PET-OMat-S (machine-learned potential) gives monoclinic AlIn<sub>4</sub>AsN<sub>2</sub>Sb<sub>2</sub> (Cm, No. 8) (remark: doubtful: the cell and its end members may not have kept one structure) a mixing enthalpy with respect to Cm In<sub>4</sub>AlAs<sub>3</sub>Sb<sub>2</sub> and Cm In<sub>4</sub>AlN<sub>3</sub>Sb<sub>2</sub> of 61.73 meV/atom.